First-principles data

amorphous InGaZnO4, O atom (bonded to 2 In, 1 Ga and 1 Zn; 3.74 Å from the defect) at an O vacancy (charge +2; the missing O was bonded to 1 In, 1 Ga and 1 Zn; nearest metals In at 2.1 Å, Ga at 2.3 Å, Zn at 2.4 Å, In at 3.0 Å and In at 3.4 Å) by r²SCAN (remark: such values missed their lab check; a learned potential made the glass) -> ¹⁷O quadrupolar coupling constant C_Q -2.20 MHz, quadrupole asymmetry parameter η 0.80